DFT results

We ran N12 on tetragonal calcium manganese nickel arsenide Ca$_2$Mn$_3$NiAs$_4$ (P$\bar{4}$m2) (remark: doubtful) and found that its density of states within about 0.4 eV of the Fermi energy is 0.916 states/eV per atom.
We ran HSE06 hybrid DFT on the (110) surface plane of monoclinic TiNbCN (C2/m) (d$_{slab}$ = 7.8 Å) (remark: doubtful: it includes the strain energy of another functional's geometry) and found that its E$_{surf}$ is 2.33 J m-2.
When tetragonal intermetallic Ta$_2$VFe (P4/mmm) is calculated with PET-OMat-S (machine-learned potential), the C44 is 67.65 GPa, the isotropic Poisson ratio (VRH) is 0.347, the longitudinal sound speed in the polycrystalline material is 4.664 km s⁻¹, the polycrystalline transverse sound velocity is 2.257 km s⁻¹ and the θ$_D$ from elastic constants is 306.0 K.
When the (001) surface plane of monoclinic barium copper silicide Ba$_3$Cu$_2$Si$_4$ (C2/m) (d$_{slab}$ = 8.7 Å) is calculated with DFT-LDA, the E$_{surf}$ is 1.09 J m-2.
We ran vdW-DF3-opt2 on the (101) surface plane of tetragonal bismuth niobate (I4$_1$/a) (d$_{slab}$ = 9.6 Å) (remark: doubtful: it includes the strain energy of another functional's geometry) and found that its E$_{surf}$ is 0.68 J m-2.
We ran r2SCAN+D3(BJ) on the neutral arsenic vacancy (VAs) (site 2 of 4) in rhombohedral InGaPAs (R3m) (48 atoms per supercell) (remark: doubtful: the moment doesn't fit the electron count, so bands are partly filled on this k-mesh) and found that its net magnetic moment of the simulation cell (spin only) is 0.750 μB and its largest local magnetic moment (spin contribution) is 0.072 μB.
We ran HISS on a neutral aluminum-on-iron antisite defect (AlFe) in tetragonal intermetallic FeAl$_5$ (I4/mcm) (24 atoms per supercell) and found that its density of states within about 0.4 eV of the Fermi energy is 0.241 states/eV per atom.
We ran BEEF-vdW on a neutral Co vacancy (next to 4 Al and 4 Hf) in HfCo3Al2 (P-3m1) (36-atom cell, from the pure elements) (remark: doubtful: it includes the strain energy of another functional's geometry) and found that its defect formation energy is 0.73 eV.
When the (101) surface plane of tetragonal intermetallic Y$_5$RuAg$_4$ (P4/mmm) (d$_{slab}$ = 10.3 Å) is calculated with HSE06 hybrid DFT, the density of states within about 0.2 eV of the Fermi energy is 0.536 states/eV per atom.
We ran MACE-MPA-0 (machine-learned potential) on a neutral Rb vacancy (14-fold site) in Rb5NaO2Te (P4/mmm) (36-atom cell, from the pure elements) and found that its defect formation energy is 1.23 eV.
When Mg3HfZr2Ni3 (Amm2) is calculated with AM05, the density of states within about 0.4 eV of the Fermi energy is 0.867 states/eV per atom.
When the (311) surface of gamma′-Ni3Al (Pm-3m) (4.2 Å film) is calculated with vdW-DF2, the WF is 4.95 eV.